Computed values

Task: estimate the B2GP-PLYP-D3(BJ)//ωB97X-D3(BJ) result for dissociative electron attachment to gas-phase Cu(OAc) giving Cu⁻ + OAc (remark: not checked against measurements).
Answer: thermodynamic threshold (T = 0 K) 2.35 eV

Task: estimate the ωB97M-V//ωB97X-D3(BJ) result for gaseous Pt(OH)2⁺ (cation of: dihydroxoplatinum) (remark: a ground state's spin is unsure).
Answer: multiplicity of the most stable spin state 2

Q: What does r²SCAN on HSE06 geometries give for a nearest-neighbor S_Si–Cl_i pair in elemental silicon (charge 0, spin 1/2, about Cs symmetry, nucleus: Cl with 1 Si at 2.09 Å, part of the defect, 2.76 Å from the atom with the most spin)?
A: The ³⁵Cl NQCC is -36.7 MHz and the Voronoi spin population of the atom is 0.026 electrons.

Task: estimate the rev-vdW-DF2//r²SCAN+rVV10 result for the reaction Al* + 3 F* + Al(CH3)3(g) → Al vacancy + AlF2(CH3)(g) + AlF(CH3)2(g) at a top Al atom (originally bonded to 2 O and 2 F) on amorphous Al2O3 with 7.2 F per nm² (1.11 nm² cell) (remark: r2SCAN+rVV10 missed its lab check on which materials etch; one patch of a glass that a learned potential made; the surface is metastable, as it has a lower form).
Answer: overall reaction energy, normalized per atom removed 2.33 eV

Q: What does one-shot HSE06 on r²SCAN+rVV10 orbitals and geometries give for a free-standing (100) film of 6 cation layers cut from β (C2/m) Ga2O3 (indexed on a 12.2 × 3.0 × 5.8 Å cell, 2×1 cell, with 1 × (O replaced by 2 F) on each face per 35 Å² cell) (remark: not checked against measurements; the k-mesh can miss a band edge)?
A: The electron affinity from the bulk CBM, averaged over both surfaces is 6.29 eV.

Task: estimate the RPBE//rev-vdW-DF2 result for the loss of one F atom from adsorbed MoO2F to the Mo(110) surface, leaving MoO2* and F*, at a carbon precoverage of 7.1 atoms per nm² (1.12 nm² of surface per periodic cell) (remark: this method puts whole depositions too far uphill; the surface itself rearranges; the layer rearranges into a higher form than its reference, and a lower one may exist; the layer has a lower arrangement that the search missed; the search may have missed a lower arrangement of the layer; may include a further rebuilding of the surface).
Answer: energy change of the surface reaction, each species adsorbed on its own -1.00 eV

Q: What does r²SCAN+rVV10 give for AlMe3 adsorbed on bare rutile TiO2(110) (non-dissociative adsorption, θ = 0.87 nm⁻²) (remark: not checked against measurements; partly dissociated, with a bond stretched by over 18%; depends on the slab's thickness; counts from the monomer, though the vapour can be largely dimers; at best metastable, as a reacted form is lower in r2SCAN+rVV10)?
A: The adsorption energy E_ads (negative = exothermic) is -1.56 eV.

Q: What does rev-vdW-DF2 on r²SCAN+rVV10 geometries give for single Cd adatom on a free-standing h-BN monolayer containing a divacancy (remark: the same calculation in r2SCAN+rVV10 missed its lab check)?
A: The maximum binding energy over all sites, relative to the free atom (positive = bound) is 3.30 eV, the penetration transition-state energy vs. free atom is -3.25 eV, the energy relative to an adatom on the pristine sheet at its deepest site is -3.16 eV and the ΔETS for passing through the sheet (ref. adatom on pristine sheet) is -3.12 eV.

Q: What does scalar-relativistic r²SCAN give for a free pair of neutral manganese and bromine atoms (most stable electronic state found, plus sign indicates excess positive charge on the Br side)?
A: The dipole moment at a separation of 1.2 Å is -0.78 D, the dipole moment at a separation of 1.3 Å is -1.24 D, the dipole moment at a separation of 1.4 Å is -1.51 D, the dipole moment at a separation of 1.5 Å is -1.71 D, the dipole moment at a separation of 1.6 Å is -1.90 D and the dipole moment at a separation of 1.8 Å is -2.13 D.

Task: estimate the PBE0-D3(BJ)//ωB97X-D3(BJ) result for the gas-phase ion-pair formation e⁻ + RuCpH(CO) → RuCpH⁻ + CO⁺ + e⁻ (remark: not checked against measurements; a ground state's spin is unsure).
Answer: thermodynamic threshold (T = 0 K) 15.74 eV

Task: estimate the r²SCAN with HSE06 band edges result for the Sn_P defect in c-boron monophosphide (at the chemical-potential limit giving the lowest formation energy, Δμ(Sn) = 0 eV, Δμ(P) = -0.7 eV (elemental references)) (remark: not checked against measurements).
Answer: E_form at the VBM (q = 0) 3.33 eV, E_form at the VBM (q = -1) 4.03 eV and ΔHf (EF = E_VBM + Eg/2) 3.05 eV

Task: estimate the scalar-relativistic CCSD(T) result for a free pair of neutral hydrogen and selenium atoms (lowest state found, impact parameter b = 0, vs. Ecm) (remark: not checked against measurements).
Answer: minimum approach distance at an energy of 1 eV 1.036 Å, minimum approach distance at an energy of 3 eV 0.978 Å, minimum approach distance at an energy of 10 eV 0.853 Å, minimum approach distance at an energy of 30 eV 0.682 Å, minimum approach distance at an energy of 100 eV 0.462 Å and minimum approach distance at an energy of 300 eV 0.2947 Å